1. Ti₂NbAs₂ (No. 127): r2SCAN mean atomic volume 16 A^3/atom
2. Tl₆PaCl₁₂ (No. 148): r2SCAN+rVV10 6s-projected electron count per Tl site in the occupied bands 1.9, occupied Tl 6s band centre relative to E_F -3.14 eV, 6p-projected electron count per Tl site in the occupied bands 0.8, 6d-projected electron count per Pa site in the occupied bands 2.5, 5f-projected electron count per Pa site in the occupied bands 1.6, occupied Pa 5f band centre relative to E_F -2.69 eV
3. CsKAgF₆ (No. 5): r2SCAN main component V_zz of the EFG tensor at Cs -3.39 ×10²¹ V/m², asymmetry parameter η of the Cs EFG tensor 0.73, Cs quadrupolar coupling magnitude 0.281 MHz, position of the highest-frequency peak in the cesium NQR spectrum 0.057 MHz, main component V_zz of the EFG tensor at K 2.73 ×10²¹ V/m², asymmetry parameter η of the K EFG tensor 0.18
4. C₁₂H₁₂Br₂CdN₂ (No. 15): r2SCAN+rVV10 shifted to the HSE06 gap direct absorption onset at α = 1 μm⁻¹ 3.53 eV, theoretical absorption threshold measured from the band-gap energy 0.08 eV, direct absorption onset at α = 10 μm⁻¹ 3.94 eV, direct contribution to the absorption coefficient at 589 nm 0.00 per μm, ideal PCE at 0.5 μm absorber thickness (direct transitions only) 0.9 %
5. Ca₂PdPt₄Ge₃ (No. 115): r2SCAN crystal density 10.6 g cm⁻³
6. K₂VCl₄ (No. 139): r2SCAN+U+rVV10 energy above the hull (EAH) 24 meV per atom, crystal density 2.43 g cm⁻³
7. La3AgSiSe7 (P63): r2SCAN mean Bader atomic volume of silver 19.5 Å^3, mean Bader atomic volume of lanthanum 22.0 Å^3, mean Bader atomic volume of silicon 7.9 Å^3, mean Bader atomic volume of selenium 31.5 Å^3
8. CrPS3 (Pnma): r2SCAN+rVV10 electron DOS mass m_de 2.5 m_0, effective density of states for electrons at room temperature 1e+20 per cm³, splitting between the lowest CB and the next like-spin CB 0.00 eV, effective mass (holes) 1.7 m_0, effective hole mass for density of states calculations 2.4 m_0, effective density of states at the valence band edge at room temperature 9.4e+19 per cm³